Calculated properties

* Sn2NaIBr4 (space group No. 12): r2SCAN+rVV10 effective mass of electrons 0.55 m_e
* C24H12B2N4O4 (space group P-1): r2SCAN+rVV10 formation energy relative to the convex hull 396 meV per atom, atomization energy per atom 5.65 eV/atom, D_calc 1.51 g/cc